Formula; Space group; Case; Theory; Remark; Result; expt.
bare (0001) surface of α-Al₂O₃; -; ordered monolayer of the carboxylic acid C7H6O2 (R-COOH → RCOO* + H*, R = phenyl, H* on a surface anion); BEEF-vdW on rev-vdW-DF2 geometries; "not checked against measurements; a small difference, which magnifies errors"; "incremental reaction energy per added molecule (2.56 → 3.41 nm⁻², negative if exothermic) -3.4 eV; incremental reaction energy per added molecule (3.41 → 5.11 nm⁻², negative if exothermic) -1.4 eV"; -
PF₃⁺ formation by elimination of neutral W(PF₃)₂ from gas-phase W(PF₃)₃⁺; -; -; ωB97M-V//ωB97X-D3(BJ); not checked against measurements; dissociation energy D_0 6.16 eV; -
monoclinic copper niobium telluride (CuNbTe₂); P2₁/m, #11; structure optimized with r2SCAN, axes chosen so that c > a > b; HSE06; -; Fermi velocity averaged over the Fermi surface 3.89 ×10⁵ m/s; -
gas-phase ion-pair formation e⁻ + RhMe(CO) → RhMe⁻ + CO⁺ + e⁻; -; -; PBE0-D3(BJ)//ωB97X-D3(BJ); not checked against measurements; thermodynamic energy threshold E_thr at 0 K 15.31 eV; -
methylated amorphous SiO2 (a model of SiOCH), with 2.8 Si-CH3 and 1.4 OH per nm²; -; "reaction O-H* + MoO2Cl2 → O-MoO2Cl* + HCl at a full inhibitor layer of bis(dimethylamino)dimethylsilane (bound by SiMe2(NMe2)2 + H* → SiC4H12N* + C2H7N; 0.7 per nm²), 1.45 nm² cell, gas at 10 Pa"; transition-state theory on HSE06-D3(BJ)//r2SCAN+rVV10; "not checked against measurements; one patch of a glass that a learned potential made; the slab may have a lower form; with estimated vibrations"; "Arrhenius activation energy of the surface reaction starting from the adsorbed state at 400 °C 1.06 eV; log10 of the surface reaction rate constant relative to the adsorbed state, k in s⁻¹, T = 400 °C 4.6; lg(k_rev/s⁻¹), T = 400 °C 8.0; E_a for desorption of the gaseous product (Arrhenius, 400 °C) 0.28 eV; lg(k_des/s⁻¹) for gaseous product desorption, T = 400 °C 12.8; base-10 logarithm of the reactive sticking coefficient, 400 °C -7.9"; -
Si; -; C interstitial (Cᵢ); r2SCAN with HSE06 band edges; a lower state may be missing; "donor level (0/+) above E_v 0.45 eV; donor level (0/+) below E_c 0.69 eV"; Si (Fd-3m): defect level above the valence band 0.27 eV (for C, interstitial C, donor), defect level below the conduction band 0.9 eV (for C, donor (+/0), interstitial)
the reaction Si2H6* → SiH3SiH2* + H* on Mo(110) precovered with 10.7 O per nm²; -; 1.12 nm² cell; optB88-vdW//rev-vdW-DF2; "the same calculation in rev-vdW-DF2 missed its lab check on clean surfaces' barriers; the layer rearranges into a higher form than its reference, and a lower one may exist; an adsorbate has partly split; an adsorbed state may be short-lived; it may split as it lands; the layer has a lower arrangement that the search missed; the barrier may be too low, as DFT didn't follow the whole path"; E_a from the adsorbed reactant 0.33 eV; -
gaseous BMe(NH2)⁺; -; singlet, cation of: amido(methyl)boron; ωB97X-D3(BJ); -; "Hirshfeld charge on B 0.51 e; Hirshfeld (stockholder) charge of the coordinated methyl group 0.22 e; Hirshfeld fragment charge of the amide (NH2) ligand 0.27 e"; -